DFT results

At the MACE-MPA-0 (machine-learned potential) level, Ag1 Co2 Sn4 in R-3m (remark: without LO-TO splitting) shows a highest zone-center phonon of 195 cm-1.
At the GGA-PBEsol level, Cs2 In1 S4 Sc1 in P-3m1 (remark: without LO-TO splitting) shows a highest zone-center phonon of 333 cm-1.
At the MACE-MPA-0+D3(BJ) (machine-learned potential) level, As4 Ca1 K2 Rb2 Sr3 in Fmm2 (remark: without LO-TO splitting) shows a highest zone-center phonon of 192 cm-1.
At the GGA-PBEsol level, Ag4Li2InGa in P4/mmm (remark: without LO-TO splitting) shows a highest zone-center phonon of 358 cm-1.